Calculated properties

| Compound | Case | Method | Remark | per-cell infrared absorption intensity for light polarized normal to the surface [km/mol] |
|---|---|---|---|---|
| hydroxyl-terminated monoclinic HfO2(-111) with 2.3 terminal and 2.3 bridged OH per nm² | band of the O-H stretch of OH bonded to Hf (one mode per cell) at the reacting site before the step OH* + MeSO3H → O3SMe* + H2O, cell area 1.3 nm² | rev-vdW-DF2 | not checked against measurements | 12 |
| low-cristobalite SiO2(101) (single-silanol coverage: 4.9 nm⁻²) | band of the antisymmetric O-C stretch of CH bonded to two O (mixed with the bend of CH bonded to two O; one mode per cell) at the reacting site after the step O-Ru(C5H5)* + HCOOH → O-Ru(O2CH)* + CpH (earlier: RuCp2 binds at O-H and loses Cp as CpH), cell area 1.6 nm² | r2SCAN+rVV10 | not checked against measurements; the product may have lower forms | 1.5 |
| amorphous Si3N4 with 4.3 NH2/nm² and 4.3 NH/nm² | band of the umbrella of CH3 bonded to N (6 modes per cell) at the reacting site after the step N-H* + Hf(NMe2)4 → N-Hf(NMe2)3* + HNMe2, cell area 1.2 nm² | r2SCAN+rVV10 | not checked against measurements; one small patch, and a learned potential made the glass; the product may have lower forms | 1.1 |
| bare Al(111) | band of the Al-C stretch of C bonded to Al and O (one mode per cell) at the reacting site after the step Mo(CO)6 → Mo(CO)5* + CO*, 1.1 nm² cell | r2SCAN+rVV10 | not checked against measurements; the product may have lower forms | 0.2 |
| clean, 2×1-reconstructed (001) face of silicon | band of the Sb-H stretch of SbH2 bonded to Si (the lower in wavenumber of 2 such; one mode per cell) at the reacting site after the step SbH3(g) → SbH2* + H* (at the two atoms of one dimer (bare Si and bare Si)), cell area 2.4 nm² | rev-vdW-DF2 | not checked against measurements; the product may have lower forms | 2.2 |
| bare Ru(0001) | band of the Ta-N stretch of N bonded to two C and Ta (2 modes per cell) at the reacting site after the step Ta(NMe2)5 → Ta(NMe2)4* + NMe2*, 1.0 nm² cell | rev-vdW-DF2 | not checked against measurements; the product may have lower forms | 6.3 |
| α-Al2O3(0001) (hydroxylated, bridging OH: 15.3 nm⁻²) | band of the bend of OH bonded to two Al (mixed with the bend of OH bonded to two Al and Hf; the 2nd highest in wavenumber of 3 such; 5 modes per cell) at the reacting site before the step O-H* + (O)2HfCl2* → (O)3HfCl* + HCl (earlier: HfCl4 binds at O-H and loses Cl as HCl, then the grafted group loses Cl as HCl to another O-H), cell area 1.4 nm² | r2SCAN+rVV10 | not checked against measurements | 200 |
| InGaZnO4 (amorphous, surface OH: 6.9 nm⁻²) | band of the antisymmetric C-H stretch of CH3 bonded to Si (4 modes per cell) at the reacting site before the step O-H* + O-SiMe2(NMe2)* → (O)2SiMe2* + HNMe2 (earlier: SiMe2(NMe2)2 binds at O-H and loses NMe2 as HNMe2), cell area 1.2 nm² | DFT (PBEsol) | not checked against measurements; one small patch, and a learned potential made the glass | 3.9 |
| Si0.5Ge0.5(100), dimers OH-terminated on Si and H-terminated on Ge, alternating sides along the row | band of the antisymmetric Si-C stretch of CH3 bonded to Si (mixed with the rock of CH3 bonded to Si; 2 modes per cell) at the reacting site after the step O-H* + SiMe3(NMe2) → O-SiMe3* + HNMe2, cell area 1.2 nm² | r2SCAN+rVV10 | not checked against measurements; one random arrangement of the alloy; the product may have lower forms | 0.4 |
| Ge(111) with a full monolayer of H in on-top sites | band of the umbrella of CH3 bonded to Si (3 modes per cell) at the reacting site after the step Ge-H* + SiMe3(NMe2) → Ge-SiMe3* + HNMe2, cell area 1.2 nm² | rev-vdW-DF2 | not checked against measurements; the product may have lower forms | 1.3 |
| pristine Ir(111) slab | band of the C-C stretch of CH3 bonded to C (2 modes per cell) at the reacting site after the step ZnEt2 → ZnEt* + Et*, cell area 1.0 nm² | rev-vdW-DF2 | not checked against measurements; the product may have lower forms | 7.1 |